{"formula": "InGa3Sb4", "sg": "#215", "xc": "r2SCAN", "volume [Å³/atom]": 30.4}